DFT results

| formula | symmetry | case | theory | remark | result |
|---|---|---|---|---|---|
| Mn<sub>4</sub>Zn<sub>3</sub>GaSi<sub>4</sub> | No. 38 | in the unit cell of Mn<sub>4</sub>Zn<sub>3</sub>GaGe<sub>4</sub> | DFT (PBEsol) | - | near-Fermi-level density of states (DOS, window half-width ≈ 0.4 eV) 0.476 states/eV per atom; near-E<sub>F</sub> spin polarization -20.66 %; largest local magnetic moment (spin contribution) 2.025 μB |
| Ti<sub>2</sub>SnS<sub>5</sub>Se | No. 156 | - | optB88-vdW | - | computed energy gap 0.00 eV |
| HfRh2Ni | P4/mmm | - | HSE12 | without LO-TO splitting | maximum zone-center phonon frequency (no LO-TO splitting) 242 1/cm |
| LiZrPtGa | No. 216 | biaxially strained by +4.5% in the (001) plane | r2SCAN meta-GGA | - | mass per unit volume 9.217 g/cm³; mean NN distance 2.774 angstrom; smallest first-neighbour distance of zirconium 2.774 angstrom; longest Zr–X distance (X = first-shell neighbor) 2.774 angstrom; strain component in the direction normal to (001) -4.554 % |
| CaMgAsCl | No. 166 | - | DFT-LDA | doubtful: it relaxed to a cell whose proportions differ from the given one's by over 8% | mean atomic volume 22.6 Å³ per atom |
| BaAlAu2Ga | I-4m2 | - | DFT (PBEsol) | - | near-Fermi-level density of states (DOS, window half-width ≈ 0.2 eV) 0.584 states/eV per atom; modulus of rigidity (Hill average) 21.55 GPa; VRH Young's modulus 58.67 GPa; elastic stiffness coefficient c<sub>11</sub> 117.3 GPa; elastic stiffness coefficient c<sub>12</sub> 38.87 GPa; elastic stiffness coefficient c<sub>13</sub> 58.96 GPa |
| Sn<sub>2</sub>PbSi<sub>5</sub> | No. 111 | - | HSE06 hybrid DFT | - | computed energy gap 0.51 eV |
| Ti<sub>4</sub>TaNbMo<sub>6</sub> | No. 8 | - | DFT (PBEsol) | - | near-Fermi-level density of states (DOS, window half-width ≈ 0.4 eV) 0.919 states/eV per atom; modulus of rigidity (Hill average) 67.82 GPa; VRH Young's modulus 183.1 GPa; highest zone-center phonon frequency of the computed cell 283.1 1/cm; formation energy referenced to the Amm2 phases of Ti<sub>2</sub>NbMo<sub>3</sub> and Ti<sub>2</sub>TaMo<sub>3</sub> 0.252 meV per atom; Poisson's ratio (Voigt–Reuss–Hill average) 0.350 |
| HfSc2Au | P4/mmm | - | HISS | without LO-TO splitting | maximum zone-center phonon frequency (no LO-TO splitting) 221 1/cm |
| Mg2STe | I-42d | - | PET-OMat-S (machine-learned potential) | - | average κ<sub>L</sub> at room temperature 7.625 W/(m K); in-plane (⊥ c) lattice thermal conductivity at room temperature 7.794 W/(m K); κ<sub>ph</sub> ∥ c at room temperature 7.288 W/(m K); lattice thermal conductivity (κ<sub>xx</sub> + κ<sub>yy</sub> + κ<sub>zz</sub>)/3 at room temperature with one isotope per element 7.887 W/(m K) |
| Ba<sub>3</sub>Mg<sub>2</sub>CdO<sub>6</sub> | No. 5 | - | HSE06 hybrid DFT | - | mean bond length at the Mg site for 4-fold coordination 1.965 angstrom; mean bond length at the Cd site for 4-fold coordination 2.179 angstrom |
| In<sub>2</sub>SnS | No. 122 | - | r²SCAN+rVV10 | - | mean atomic volume 30.5 Å³ per atom |